When OH⁻ attack on a Si(GeH$_{3}$)(OH)$_{2}$-GeH$_{3}$ cluster representing SiGe with Si–Ge bond rupture in aqueous medium (A-type (associative) path, +1 explicit H2O, 1 M etchant) is calculated with ωB97M-V/SMD//B3LYP-D4 (remark: this method missed its lab check; with so few waters the separated reactants lie too high, so the etchant seems too reactive), the ΔG(separated reactants → reactant complex) at 25 °C is -29.1 kJ/mol, the free energy of TS1 with respect to the isolated reactants at 25 °C (Si–O formation with 2 H transfers) is 22.6 kJ/mol, the ΔG(INT1, adduct) at 25 °C relative to separated reactants is -31.1 kJ/mol, the ΔG‡(TS2) with respect to the separated reactants for Si–Ge bond scission at 25 °C is -30.1 kJ/mol, the Gibbs free energy of the second intermediate (bond cleaved, new group on the central atom) relative to the separated reactants at 25 °C is -74.0 kJ/mol and the G(TS3, H transfer) − G(isolated reactants) at 25 °C is -52.3 kJ/mol.
When the reaction Co(tmeda)Cl2* → CoCl2* + tmeda* on Si-terminated CoSi2(111) precovered with 8.1 Cl per nm² (1.49 nm² cell, tmeda: tetramethylethylenediamine) is calculated with RPBE//rev-vdW-DF2 (remark: the surface itself rearranges; the clean surface was searched harder than the layer; only an estimate, as no saddle converged; it binds differently on the clean surface), the ΔΔE_TS (covered − clean, each vs. gas phase) is 1.35 eV.
When hafnium at the gallium position next to nitrogen at the oxygen position in monoclinic gallium oxide (most stable configuration of each charge state) is calculated with DFT (r2SCAN) (remark: the pair may not be bound; its two charges lie on unlike sites or axes; not checked against measurements), the transition level ε(0/+1) measured from the VBM is 0.96 eV, the d(E$_{T}$ − E$_{V}$)/dp, +1/0 level is 4 meV/GPa and the pressure coefficient of the energy separation from the (+1/0) level up to the CBM is 41 meV/GPa.
When the etch step F2(g) → F (on a further Ge) + F (on a further H), with the surface's Ge-Ge and Ge-H parted, which frees HF, with the surface's Ge-Ge formed (the first reaction of F2 near the Ge-Ge back bond of (*Ge)(*GeH)GeF2; once the site has reacted with 1 HF) on (110) surface of germanium with every outermost atom terminated by a single hydrogen atom (in-plane cell area of 1.36 nm²) is calculated with RPBE//r²SCAN+rVV10 (remark: not checked against measurements), the reactant adsorption energy (negative if bound) is 0.04 eV and the ΔE$_{rxn}$ from isolated reactants to product is -5.16 eV.
When Si-Ge bond breaking by HF(aq) in SiGe modeled as a SiH$_{2}$(GeH$_{3}$)-GeH$_{3}$ cluster (associative pathway, 4 additional explicit waters, etchant concentration 1 mol/L) is calculated with PBE0-D3(BJ)/SMD//B3LYP-D4 (remark: this method missed its lab check; the change with temperature is unreliable; a structure keeps a stray imaginary mode; ωB97M-V's barriers for Ge and SiGe are far above those from measured etch rates), the log10 of the pseudo-first-order Eyring rate constant per bond in s⁻¹ at 80 °C and 1 mol/L etchant is -3.5.
When an O atom (bonded to 3 In and 1 Zn; 2.96 Å from the defect) at an O vacancy holding one H (charge -1; as H on metal; the missing O was bonded to 2 In and 2 Zn; nearest metals Zn at 1.5 Å, In at 1.7 Å, Zn at 2.1 Å, In at 2.5 Å and In at 3.5 Å) in a-In–Ga–Zn–O with cation ratio In:Ga:Zn = 2:1:3 is calculated with HSE06 on r²SCAN geometries (remark: such values missed their lab check; a learned potential made the glass; it may ionize in a larger cell; metals trap two of the electrons, and in HSE06 such forms are almost never as stable as charge +1), the electric quadrupole coupling constant C_Q of the O-17 nucleus is 2.91 MHz.
When the band of the O-H stretch of weakly hydrogen-bonded OH bonded to Si (one mode per cell) at the reacting site before the step O-H* + (O)2MoCl3* → (O)3MoCl2* + HCl (earlier: MoCl5 binds at O-H and loses Cl as HCl, then the grafted group loses Cl as HCl to another O-H) on amorphous SiO2 with 4.1 OH per nm² (1.5 nm² cell) is calculated with r²SCAN+rVV10 (remark: not checked against measurements; one small patch, and a learned potential made the glass; noisy force constants), the infrared band strength per cell for out-of-plane polarisation is 54 km/mol.
When Cl_O in amorphous Ga-Zn oxide (Ga:Zn = 5:1) (avg. over sites) is calculated with HSE06 (relaxed in HSE06) + transition-state theory with r²SCAN prefactors (remark: a learned potential made the glass; not checked against measurements; a lower hop is often missed; one hop doesn't show how mobile it is), the log10 of the Cl jump frequency per second via the lowest-barrier path, q = +1, at 100 °C is -9.3, the log10 of the Cl jump frequency per second via the lowest-barrier path, q = +1, at 250 °C is -2.9 and the log10 of the Cl jump frequency per second via the lowest-barrier path, q = +1, at 400 °C is 0.6.
When gaseous SiCl2(C2H4) (name: dichloro(ethylene)silicon) is calculated with binary-encounter-Bethe (BEB) theory on G0W0 levels//ωB97X-D3(BJ) (remark: not checked against measurements), the electron-impact total ionization cross section (TICS) at 70 eV is 15.3 Å², the electron-impact total ionization cross section (TICS) at 100 eV is 14.6 Å², the electron-impact total ionization cross section (TICS) at 200 eV is 11.2 Å², the electron-impact total ionization cross section (TICS) at 500 eV is 6.42 Å² and the electron-impact total ionization cross section (TICS) at 1000 eV is 3.84 Å².
When vanadium at the aluminum position in gallium aluminum phosphide (Ga$_{3}$AlP$_{4}$) (space group P-43m) (ordered phase of the alloy) is calculated with hybrid DFT (HSE06) (remark: this method missed its lab check on levels), the photoluminescence linewidth at 300 K for recombination of a valence-band hole with the defect in charge state -1 is 0.24 eV.
When the reaction SiH2Cl2* → SiHCl2* + H* on Si-terminated IrSi(011) (axes b < a < c) precovered with 5.1 F per nm² (1.57 nm² cell) is calculated with rev-vdW-DF2 (remark: this method missed its lab check on clean surfaces' barriers; the clean surface's value is doubtful), the ΔΔE_TS (covered − clean, each vs. gas phase) is -0.10 eV.
We ran DFT (LDA) on rs-MgO (16-f.u. supercell, 8 Mg replaced with Cd) (single quasirandom supercell, lattice fixed at its zero-stress parameters, P1 symmetry, a ≤ b ≤ c in pseudocubic notation, single-domain state at 0 K) (remark: the same calculation in r2SCAN+rVV10 missed its lab check; the gap is narrow, which makes responses unsure; r2SCAN+rVV10 misses the rise in permittivity seen in real (Be,Mg)O films) and found that its Tr(ε$_{static}$)/3 is 22.0, its total (electronic + ionic) dielectric constant along a is 20.8, its static ε$_{r}$ along b is 21.3 and its c-axis static κ is 23.9.